First-principles data

compound  space group  theory  result
GaAlN2  Pna21  the study of doping limits (r2SCAN, against HSE06's band edges)  n-type doping limit (E_CBM − EF) -0.43 eV; E_pin(p-type) − E_VBM 0.27 eV; larger of the n-type and p-type doping limits 0.27 eV
β-HgCrO4  -  the study of doping limits (r2SCAN, against HSE06's band edges)  n-type doping limit (E_CBM − EF) 0.37 eV; E_pin(p-type) − E_VBM 0.94 eV; minimum of the electron and hole doping limits 0.37 eV
Ti3Sn2O10  Cmm2  the study of doping limits (r2SCAN, against HSE06's band edges)  n-type doping limit (E_CBM − EF) -0.02 eV; E_pin(p-type) − E_VBM 1.51 eV
CuGePS  R3m  the study of doping limits (r2SCAN+rVV10, against HSE06's band edges)  n-type doping limit (E_CBM − EF) -0.27 eV; E_pin(p-type) − E_VBM -0.69 eV; minimum of the electron and hole doping limits -0.69 eV
YWN3  C2/c  the study of doping limits (r2SCAN, against HSE06's band edges)  n-type doping limit (E_CBM − EF) -0.24 eV; E_pin(p-type) − E_VBM 1.44 eV
byströmite (MgSb2O6)  -  the study of doping limits (r2SCAN+rVV10, against HSE06's band edges)  n-type doping limit (E_CBM − EF) -1.07 eV; E_pin(p-type) − E_VBM 1.12 eV
RbScO2  R-3m  the study of doping limits (r2SCAN+rVV10, against HSE06's band edges)  n-type doping limit (E_CBM − EF) 1.606 eV; E_pin(p-type) − E_VBM 0.39 eV
CuPN2  I-42d  the study of doping limits (r2SCAN, against HSE06's band edges)  n-type doping limit (E_CBM − EF) 2.32 eV; E_pin(p-type) − E_VBM -1.36 eV; minimum of the electron and hole doping limits -1.36 eV
SrNd2Al2O7  I4/mmm  the study of doping limits (r2SCAN, against HSE06's band edges)  n-type doping limit (E_CBM − EF) 0.24 eV; E_pin(p-type) − E_VBM 1.25 eV
YSc2N3  P-3m1  the study of doping limits (r2SCAN, against HSE06's band edges)  n-type doping limit (E_CBM − EF) -2.11 eV; E_pin(p-type) − E_VBM 0.01 eV
GaAsSe3  Cmc2_1  the study of doping limits (r2SCAN+rVV10, against HSE06's band edges)  n-type doping limit (E_CBM − EF) 0.41 eV
Ag5BiO4  P2_1/c  the study of doping limits (r2SCAN, against HSE06's band edges)  n-type doping limit (E_CBM − EF) 0.92 eV; E_pin(p-type) − E_VBM 0.39 eV
monoclinic Ga2S3  Cc  the study of doping limits (r2SCAN, against HSE06's band edges)  n-type doping limit (E_CBM − EF) 0.22 eV; E_pin(p-type) − E_VBM 0.25 eV
CdCN2  R-3m  the study of doping limits (r2SCAN+rVV10, against HSE06's band edges)  n-type doping limit (E_CBM − EF) 0.96 eV; E_pin(p-type) − E_VBM 0.36 eV
BaSb2B2O7  R32  the study of doping limits (r2SCAN+rVV10, against HSE06's band edges)  n-type doping limit (E_CBM − EF) 0.06 eV; E_pin(p-type) − E_VBM 1.69 eV
Cu2B2SeS3  C2  the study of doping limits (r2SCAN, against HSE06's band edges)  n-type doping limit (E_CBM − EF) 1.68 eV; E_pin(p-type) − E_VBM -0.70 eV
NdSbO4  P2_1/c  the study of doping limits (r2SCAN, against HSE06's band edges)  n-type doping limit (E_CBM − EF) -0.32 eV
AgCuInGaTe4  I-4  the study of doping limits (r2SCAN+rVV10, against HSE06's band edges)  n-type doping limit (E_CBM − EF) 0.524 eV; E_pin(p-type) − E_VBM -0.24 eV
Mg2Si2AsP3  C2  the study of doping limits (r2SCAN, against HSE06's band edges)  n-type doping limit (E_CBM − EF) -0.28 eV; E_pin(p-type) − E_VBM 0.31 eV
pseudocubic Si3P4  P-43m  the study of doping limits (r2SCAN+rVV10, against HSE06's band edges)  n-type doping limit (E_CBM − EF) -1.57 eV; E_pin(p-type) − E_VBM 0.11 eV; minimum of the electron and hole doping limits -1.57 eV
Sc2Te5O13  P-1  the study of doping limits (r2SCAN+rVV10, against HSE06's band edges)  n-type doping limit (E_CBM − EF) 1.49 eV; E_pin(p-type) − E_VBM 1.14 eV
Sm3Bi5O12  P1  the study of doping limits (r2SCAN, against HSE06's band edges)  n-type doping limit (E_CBM − EF) 1.87 eV; E_pin(p-type) − E_VBM 0.80 eV
ErAlGeO5  Pbam  the study of doping limits (r2SCAN, against HSE06's band edges)  n-type doping limit (E_CBM − EF) 2.00 eV; E_pin(p-type) − E_VBM 1.96 eV
BiAsTe3  Pnma  the study of doping limits (r2SCAN+rVV10, against HSE06's band edges)  n-type doping limit (E_CBM − EF) 0.329 eV; E_pin(p-type) − E_VBM 0.16 eV
LiSi2N3  Cmc21  the study of doping limits (r2SCAN+rVV10, against HSE06's band edges)  n-type doping limit (E_CBM − EF) 1.71 eV; E_pin(p-type) − E_VBM 0.78 eV
Cu2ZnGeSe2S2  C2  the study of doping limits (r2SCAN, against HSE06's band edges)  n-type doping limit (E_CBM − EF) 0.58 eV; E_pin(p-type) − E_VBM 0.11 eV
BaZnS2  Pnma  the study of doping limits (r2SCAN, against HSE06's band edges)  n-type doping limit (E_CBM − EF) 0.36 eV; E_pin(p-type) − E_VBM 0.01 eV; larger of the n-type and p-type doping limits 0.36 eV
stannite Cu2ZnSiS4  I-42m  the study of doping limits (r2SCAN, against HSE06's band edges)  n-type doping limit (E_CBM − EF) 1.41 eV; E_pin(p-type) − E_VBM 0.20 eV
Er3InS6  Cmc21  the study of doping limits (r2SCAN, against HSE06's band edges)  n-type doping limit (E_CBM − EF) 0.488 eV; E_pin(p-type) − E_VBM 0.16 eV
Cd5OS4  I-4m2  the study of doping limits (r2SCAN, against HSE06's band edges)  n-type doping limit (E_CBM − EF) -1.23 eV; E_pin(p-type) − E_VBM 0.93 eV
Hg2CdTe3  Cc  the study of doping limits (r2SCAN, against HSE06's band edges)  n-type doping limit (E_CBM − EF) -0.60 eV; E_pin(p-type) − E_VBM -0.27 eV
YCuTe2  P2/m  the study of doping limits (r2SCAN+rVV10, against HSE06's band edges)  n-type doping limit (E_CBM − EF) 0.44 eV; E_pin(p-type) − E_VBM -0.34 eV; minimum of the electron and hole doping limits -0.34 eV